DFT results

We ran r2SCAN meta-GGA on Ca3MgAl3Ge2 (calcium magnesium aluminum germanide) (space group P-62m, hexagonal) and found that its magnitude of e²qQ/h at the Mg site is 2.37 MHz, its highest Mg NQR frequency is 0.710 MHz, its aluminum electric field gradient (Vzz) is -1.12 ×10²¹ V/m², its Al quadrupolar asymmetry parameter ηQ is 0.31, its magnitude of e²qQ/h at the Al site is 3.97 MHz and its highest Al NQR frequency is 1.17 MHz. When intermetallic BaAu3Bi (space group C2/m, monoclinic) is calculated with r²SCAN+rVV10, the magnitude of e²qQ/h at the Bi site is 663 MHz and the highest Bi NQR frequency is 111 MHz. When Zr2BS MAX phase is calculated with r2SCAN meta-GGA, the magnitude of e²qQ/h at the B site is 0.153 MHz, the highest B NQR frequency is 0.076 MHz, the sulfur electric field gradient (Vzz) is 1.10 ×10²¹ V/m², the S quadrupolar asymmetry parameter ηQ is 0.00, the magnitude of e²qQ/h at the S site is 1.85 MHz and the highest S NQR frequency is 0.924 MHz. We ran r²SCAN+rVV10 on C11H14BrNO2 (space group P-1) and found that its magnitude of e²qQ/h at the Br site is 547 MHz and its highest Br NQR frequency is 274 MHz. We ran r2SCAN meta-GGA on MgIrGe (magnesium iridium germanide) (space group Pnma, orthorhombic) and found that its magnitude of e²qQ/h at the Ge site is 49.0 MHz and its highest Ge NQR frequency is 8.13 MHz. When BaGaAs (space group P3m1) is calculated with r²SCAN+rVV10, the magnitude of e²qQ/h at the Ga site is 20.7 MHz, the highest Ga NQR frequency is 10.4 MHz, the arsenic electric field gradient (Vzz) is -7.36 ×10²¹ V/m², the As quadrupolar asymmetry parameter ηQ is 0.00, the magnitude of e²qQ/h at the As site is 55.3 MHz and the highest As NQR frequency is 27.7 MHz. When CsKNpF6 (cesium potassium neptunium fluoride) (space group P-31c, trigonal) is calculated with r²SCAN+U, the magnitude of e²qQ/h at the K site is 2.25 MHz, the highest K NQR frequency is 1.13 MHz, the fluorine electric field gradient (Vzz) is 2.88 ×10²¹ V/m² and the F quadrupolar asymmetry parameter ηQ is 0.12. When intermetallic NbV2Ga (space group P4/mmm, tetragonal) is calculated with r2SCAN meta-GGA, the magnitude of e²qQ/h at the V site is 3.83 MHz, the highest V NQR frequency is 0.822 MHz, the gallium electric field gradient (Vzz) is -5.61 ×10²¹ V/m², the Ga quadrupolar asymmetry parameter ηQ is 0.00, the magnitude of e²qQ/h at the Ga site is 23.2 MHz and the highest Ga NQR frequency is 11.6 MHz. We ran r2SCAN meta-GGA on intermetallic Ba2Au3ZnGa4 (space group P-4m2, tetragonal) and found that its magnitude of e²qQ/h at the Zn site is 3.11 MHz and its highest Zn NQR frequency is 0.932 MHz. We ran r²SCAN+rVV10 on K2NaHoCl6 (potassium sodium holmium chloride) (space group P21/c, monoclinic) and found that its magnitude of e²qQ/h at the Na site is 0.400 MHz and its highest Na NQR frequency is 0.229 MHz. When NbRuB (niobium ruthenium boride) (space group P-62m, hexagonal) is calculated with r2SCAN meta-GGA, the magnitude of e²qQ/h at the Ru site is 74.3 MHz and the highest Ru NQR frequency is 21.2 MHz. We ran r2SCAN meta-GGA on Ra3SrBi2O9 (radium strontium bismuth oxide) (space group P-3m1, trigonal) and found that its magnitude of e²qQ/h at the Bi site is 152 MHz and its highest Bi NQR frequency is 25.3 MHz. We ran r²SCAN+rVV10 on Ac2SiBr2 (space group P-3m1, trigonal) and found that its magnitude of e²qQ/h at the Br site is 15.9 MHz and its highest Br NQR frequency is 7.94 MHz. When CaCoP2O8 (space group C2/m, monoclinic) is calculated with r²SCAN+U, the magnitude of e²qQ/h at the Co site is 143 MHz, the highest Co NQR frequency is 30.4 MHz, the phosphorus electric field gradient (Vzz) is 1.27 ×10²¹ V/m² and the P quadrupolar asymmetry parameter ηQ is 0.08. We ran r²SCAN+rVV10 on ZnSrAsBr (space group R-3m, rhombohedral) and found that its magnitude of e²qQ/h at the Zn site is 0.392 MHz, its highest Zn NQR frequency is 0.117 MHz, its arsenic electric field gradient (Vzz) is -4.66 ×10²¹ V/m², its As quadrupolar asymmetry parameter ηQ is 0.00, its magnitude of e²qQ/h at the As site is 35.0 MHz and its highest As NQR frequency is 17.5 MHz. When MgGaBi2 (space group P4/mmm) is calculated with r²SCAN+rVV10, the magnitude of e²qQ/h at the Ga site is 6.68 MHz, the highest Ga NQR frequency is 3.34 MHz, the bismuth electric field gradient (Vzz) is 26.7 ×10²¹ V/m², the Bi quadrupolar asymmetry parameter ηQ is 0.00, the magnitude of e²qQ/h at the Bi site is 273 MHz and the highest Bi NQR frequency is 45.4 MHz. When LaGd(PO4)2 (space group I-4m2) is calculated with r2SCAN meta-GGA, the magnitude of e²qQ/h at the Gd site is 341 MHz and the highest Gd NQR frequency is 171 MHz. We ran r2SCAN meta-GGA on K2GeTe3O12 (space group R-3m, rhombohedral) and found that its magnitude of e²qQ/h at the Ge site is 2.78 MHz, its highest Ge NQR frequency is 0.464 MHz, its tellurium electric field gradient (Vzz) is -16.4 ×10²¹ V/m² and its Te quadrupolar asymmetry parameter ηQ is 0.18. When RbHgInI4 (rubidium mercury indium iodide) (space group C2/m, monoclinic) is calculated with r²SCAN+rVV10, the magnitude of e²qQ/h at the In site is 29.7 MHz and the highest In NQR frequency is 4.81 MHz. When K2Sc2HfTe6 (potassium scandium hafnium telluride) (space group C2/m, monoclinic) is calculated with r²SCAN+rVV10, the magnitude of e²qQ/h at the Sc site is 3.77 MHz, the highest Sc NQR frequency is 0.805 MHz, the hafnium electric field gradient (Vzz) is -3.69 ×10²¹ V/m², the Hf quadrupolar asymmetry parameter ηQ is 0.52, the magnitude of e²qQ/h at the Hf site is 301 MHz and the highest Hf NQR frequency is 62.6 MHz. We ran r²SCAN+rVV10 on Ca2Ba2Sb2S (space group I4/mmm, tetragonal) and found that its magnitude of e²qQ/h at the Ca site is 5.04 MHz, its highest Ca NQR frequency is 1.08 MHz, its antimony electric field gradient (Vzz) is -4.21 ×10²¹ V/m², its Sb quadrupolar asymmetry parameter ηQ is 0.00, its magnitude of e²qQ/h at the Sb site is 55.3 MHz and its highest Sb NQR frequency is 16.6 MHz. When CuAl2O4 (copper aluminum oxide) (space group Fd-3m, cubic) is calculated with r2SCAN meta-GGA, the magnitude of e²qQ/h at the Al site is 4.32 MHz, the highest Al NQR frequency is 1.16 MHz, the oxygen electric field gradient (Vzz) is 5.20 ×10²¹ V/m², the O quadrupolar asymmetry parameter ηQ is 0.00, the magnitude of e²qQ/h at the O site is 3.22 MHz and the highest O NQR frequency is 0.966 MHz. When C17H13NO4Ti (space group P21) is calculated with r²SCAN+rVV10, the magnitude of e²qQ/h at the Ti site is 13.5 MHz and the highest Ti NQR frequency is 2.86 MHz. We ran r2SCAN meta-GGA on CuAc2SbS5 (space group Cmc21, orthorhombic) and found that its magnitude of e²qQ/h at the Sb site is 167 MHz and its highest Sb NQR frequency is 49.3 MHz. We ran r²SCAN+U on KMoO5PCl (space group P4/nmm, tetragonal) and found that its magnitude of e²qQ/h at the Cl site is 6.87 MHz and its highest Cl NQR frequency is 3.44 MHz. We ran r2SCAN meta-GGA on KLiMnS2 (potassium lithium manganese sulfide) (space group I-4m2, tetragonal) and found that its magnitude of e²qQ/h at the Li site is 0.0063 MHz, its highest Li NQR frequency is 0.0032 MHz, its manganese electric field gradient (Vzz) is 2.09 ×10²¹ V/m², its Mn quadrupolar asymmetry parameter ηQ is 0.00, its magnitude of e²qQ/h at the Mn site is 16.7 MHz and its highest Mn NQR frequency is 5.00 MHz. When Zr2Ir3Ge (zirconium iridium germanide) (space group R-3m, rhombohedral) is calculated with r2SCAN meta-GGA, the magnitude of e²qQ/h at the Ge site is 21.9 MHz and the highest Ge NQR frequency is 3.64 MHz. We ran r2SCAN meta-GGA on CaLaSi4 (calcium lanthanum silicide) (space group I-4m2, tetragonal) and found that its magnitude of e²qQ/h at the La site is 6.94 MHz and its highest La NQR frequency is 1.49 MHz. We ran r2SCAN meta-GGA on TiNb2S4 (titanium niobium sulfide) (space group C2/m, monoclinic) and found that its magnitude of e²qQ/h at the Nb site is 26.9 MHz and its highest Nb NQR frequency is 4.46 MHz. We ran r²SCAN+rVV10 on ReNClF5 (space group P21/m) and found that its magnitude of e²qQ/h at the N site is 1.55 MHz, its highest N NQR frequency is 1.17 MHz, its chlorine electric field gradient (Vzz) is 46.6 ×10²¹ V/m², its Cl quadrupolar asymmetry parameter ηQ is 0.02, its magnitude of e²qQ/h at the Cl site is 92.1 MHz and its highest Cl NQR frequency is 46.0 MHz. When Ba2CrN3 (barium chromium nitride) (space group Cmcm, orthorhombic) is calculated with r2SCAN meta-GGA, the magnitude of e²qQ/h at the Cr site is 11.3 MHz and the highest Cr NQR frequency is 5.70 MHz. When intermetallic BaEuAg2 (space group Pmn21, orthorhombic) is calculated with r2SCAN meta-GGA, the magnitude of e²qQ/h at the Eu site is 151 MHz and the highest Eu NQR frequency is 43.5 MHz.